Computed values

Formula; System; Functional; Remark; O 1s binding energy shift without final-state effects, relative to the O average in the defect-free film [eV]; Defect-induced initial-state shift in the O 1s binding energy of the same atom [eV]
amorphous In-Ga mixed oxide with a molar In-to-Ga ratio of 1:5; "O atom (bonded to 3 Ga; to 2 Ga without the defect; 3.92 Å from the defect) at interstitial H (charge -1; as a hydroxyl; nearest metals Ga at 2.2 Å, Ga at 2.3 Å, Ga at 2.3 Å, Ga at 2.6 Å and Ga at 2.7 Å)"; r2SCAN; "not checked against measurements; a learned potential made the glass; metals trap two of the electrons, and in HSE06 such forms are almost never as stable as charge +1; includes a lasting rearrangement of the glass; without the cell's charged background, about 0.2 eV higher per unit of positive charge; with the core hole its sign may differ"; 0.24; 1.03